Calculated properties

crystal, symmetry, case, functional, remark, result
HfMoN2, "P-6m2, No. 187", at 3 GPa, DFT (PBEsol), -, lattice parameter a 2.918 Å; cell parameter along the c axis 5.754 Å; mass density 11.84 g/cc; average distance from each atom to its closest neighbor 2.183 Å; minimum distance from N to its nearest neighbors 2.149 Å; maximum distance from N to its first-shell neighbors 2.283 Å
YTaO4, "P21, No. 4", +1.12% shear strain between [001] and [010], DFT (PBEsol), -, directionally averaged hole effective mass (harmonic mean) 1.889 m₀; energy relative to the unstrained structure 0.368 meV/atom; shear stress component 0.899 GPa
Sr4As2O, "I4/mmm, No. 139", -, DFT (r2SCAN), -, V/N 27.6 Å³/atom
CoCu, "P-3m1, No. 164", -, revPBE, -, net magnetic moment μ 0.81 μB/atom
MnFeCo2Ni4, Pmm2, -, DFT (PBEsol), -, lattice parameter a 3.494 Å; unit-cell parameter b 3.502 Å; cell parameter along the c axis 6.980 Å; mass density 9.011 g/cc; average distance from each atom to its closest neighbor 2.452 Å; minimum distance from Fe to its nearest neighbors 2.429 Å
BePb4SSe4, "I4mm, No. 107", at 3 GPa, rev-vdW-DF2, -, V/N 25.1 Å³/atom
Ge2BiSbTe5, "R3m, No. 160", -, rev-vdW-DF2, -, V/N 31.3 Å³/atom
ordered Sn0.5Si0.5C, "R3m, No. 160", -, DFT-LDA, -, c33 406.4 GPa; c44 105.2 GPa
Ba2AlTaO6, "P4/mmm, No. 123", -, DFT (PBEsol), -, V/N 12.7 Å³/atom
PdAg2Cu3Sn2, "Pm, No. 6", -, PET-MAD-S 1.6 (machine-learned potential), -, "Voigt–Reuss–Hill shear modulus 28.35 GPa; Young's modulus (Voigt–Reuss–Hill average) 78.09 GPa; Voigt-Reuss-Hill Poisson ratio ν_VRH 0.378; speed of sound (longitudinal, polycrystalline) 3.840 km s⁻¹; S-wave velocity of the polycrystalline material 1.703 km s⁻¹; Debye characteristic temperature from elastic data 227.4 K"
In5ScN6, "Pmm2, No. 25", -, optB88-vdW, doubtful: it includes the strain energy of another functional's geometry, ΔEf -0.47 eV/atom
Gd5Ir2Zn4, "Pbam, No. 55", -, PBE+U, -, ΔEf -0.48 eV/atom